Simulation summary

- TlAgPdBr6 in R3: HSE06 calculated band-gap energy 0.83 eV
- MoSCl in F-43m: HSE06+D3 volume per atom 18.1 Å^3/atom
- PuSiO4 in I41/amd: r²SCAN ΔH_f -3.26 eV per atom
- chalcopyrite GaAlP2: PBE D_calc 3.15 g/cm^3, energy relative to competing phases 3 meV/atom, crystal binding energy relative to isolated atoms 3.78 eV per atom
- Ce2MnN3 in Immm: r²SCAN net magnetic moment μ 0.00 μB/atom
- Sc3PS2Br2 in Immm: r²SCAN+rVV10 ΔH_f -1.98 eV per atom
- K3BP2 in P42/mnm: PBE calculated minimum vertical gap between the valence and conduction bands 1.67 eV
- CaSO4 in I41/amd: HSE06 calculated band-gap energy 7.99 eV
- L10 MnPt: PBE μ_0M (PBE) 0.00 T
- Ba2Pd4GaSn in P21/m: r²SCAN+rVV10 net magnetic moment μ 0.00 μB/atom
- MgTi3Ru2Pt2 in P4/nmm: PBE ΔH_f -0.73 eV per atom
- Na5Fe2OsO8 in P-1: r²SCAN calculated band-gap energy 0.64 eV
- Cs2CoO3 in Cmcm: HSE06 calculated minimum vertical gap between the valence and conduction bands 3.07 eV, D_calc 4.55 g/cm^3
- RbSnCl3 in R3m: r²SCAN volume per atom 35.3 Å^3/atom
- BaCaP6 in P1: HSE06 calculated minimum vertical gap between the valence and conduction bands 0.80 eV
- CuCo(CO3)2 in P21/c: r²SCAN D_calc 4.34 g/cm^3, energy relative to competing phases 4 meV/atom, crystal binding energy relative to isolated atoms 5.36 eV per atom